First-principles data

| Crystal | Space group | Case | Method | Remark | Result |
|---|---|---|---|---|---|
| Cd2As2O7 | Fd-3m | on the lattice of Cd2Sb2O7 | PBE+D3 | - | electronic DOS in a window of about ±0.4 eV centered on the Fermi energy 0.172 states/eV per atom |
| rhombohedral Ga<sub>2</sub>AsN<sub>3</sub> | R3, #146 | - | AM05 | - | electronic DOS in a window of about ±0.4 eV centered on the Fermi energy 0.149 states/eV per atom |
| monoclinic ZrHfN<sub>2</sub> | C2/m, #12 | - | DFT (PBE) | - | electronic DOS in a window of about ±0.4 eV centered on the Fermi energy 0.309 states/eV per atom |
| tetragonal TiZr<sub>3</sub>Hf<sub>3</sub>N<sub>7</sub> | I4mm, #107 | (100) in-plane biaxial strain of -3.6% | DFT (PBE) | - | electronic DOS in a window of about ±0.4 eV centered on the Fermi energy 0.330 states/eV per atom; E(ε) − E(0) 53.69 meV per atom; half-trace of the in-plane stress tensor (compression negative) -21.27 GPa |
| trigonal Nb<sub>4</sub>Ta<sub>3</sub>ZrN<sub>8</sub> | P3m1, #156 | - | LAK | - | electronic DOS in a window of about ±0.4 eV centered on the Fermi energy 0.215 states/eV per atom |
| BaPtAs | P213 | - | DFT (r2SCAN) | - | electronic DOS in a window of about ±0.4 eV centered on the Fermi energy 0.410 states/eV per atom |
| hexagonal Mo<sub>3</sub>NbS<sub>8</sub> | P-6m2, #187 | (0001) plane strained biaxially by +3%, remaining dimensions unchanged | DFT (LDA) | doubtful | electronic DOS in a window of about ±0.4 eV centered on the Fermi energy 0.199 states/eV per atom |
| rhombohedral Fe<sub>2</sub>MnGe | R-3m, #166 | (0001) in-plane biaxial strain of +3% | DFT (r2SCAN) | - | electronic DOS in a window of about ±0.4 eV centered on the Fermi energy 0.901 states/eV per atom; spin polarization around the Fermi energy -37.86 %; largest on-site spin moment 3.333 μ_B |
| Li8VO6 | R-3 | +2.25% biaxial strain in the (0001) plane | DFT (r2SCAN) | doubtful: the average over energy may be far from the value at the Fermi level itself, and can even change the other way | electronic DOS in a window of about ±0.4 eV centered on the Fermi energy 0.191 states/eV per atom |
| orthorhombic InSr<sub>2</sub>LiSb<sub>2</sub> | Pmn2<sub>1</sub>, #31 | shear strain of +2.25% between the [010] and [001] directions | DFT (PBEsol) | - | electronic DOS in a window of about ±0.4 eV centered on the Fermi energy 0.301 states/eV per atom |
| monoclinic Ti<sub>4</sub>Si<sub>3</sub>Ge | C2/m, #12 | - | DFT (PBEsol) | - | electronic DOS in a window of about ±0.4 eV centered on the Fermi energy 0.639 states/eV per atom |
| monoclinic NiCoMo<sub>2</sub>Si<sub>8</sub> | P2/m, #10 | - | DFT (PBE) | - | electronic DOS in a window of about ±0.4 eV centered on the Fermi energy 0.348 states/eV per atom |